First-principles data

formula & space group & system & functional & remark & result \\
\hline
diamond-cubic Ge & Fd-3m & Al on Ge's site next to As on Ge's site, in its lowest form at each charge & r²SCAN & - & P$_{min}$ (q = 0), lowest principal value of the elastic dipole tensor P$_{ij}$ (P > 0 for expansion) 0.9 eV; intermediate eigenvalue of the elastic dipole tensor in charge state 0 (positive for lattice expansion) 1.5 eV; largest principal value of the elastic dipole tensor in charge state 0 (positive for lattice expansion) 1.5 eV \\
HF-induced splitting of GeH(SiH$_{3}$)(OH)-SiH$_{3}$ (SiGe model cluster) at its Ge–Si bond with H$_{3}$O⁺ as co-reactant under aqueous conditions & - & 3 further explicit waters, etchant at 1 mol/L, its parts already together, direct path with no adduct & ωB97M-V/SMD//B3LYP-D4 & this method missed its lab check; ωB97M-V's barriers for Ge and SiGe are far above those from measured etch rates & Gibbs energy of activation at 25 °C taken as the largest increase from the reactants or any preceding minimum 152.8 kJ/mol; log10(k$_{Eyring}$/s⁻¹) per bond at 25 °C with 1 mol/L pre-associated etchant -14.0 \\
polar orthorhombic (Pca21) Hf0.5Zr0.5O2 with Tm on 12.5% of the cation sites and compensating vacancies on 3.12% of the O sites & - & stress-free, one quasi-random Hf14Zr14Tm4O62 cell, lowest unconstrained path found for polarization reversal in 32 formula units & HSE06 on r²SCAN+rVV10 geometries & 4f levels left out & calculated band gap (at the transition state) 5.20 eV \\
bixbyite Sc$_{2}$O$_{3}$ & - & interstitial chlorine (Cl$_{\mathrm{i}}$), in the lowest form on its migration path & GGA-PBEsol & a rival form or path lies close; not checked against measurements & relaxation volume (charge state +1, electron reservoir at the VBM) 19.0 Å³; relaxation volume of the defect with charge +1, electron chemical potential at the CBM 20.0 Å³ \\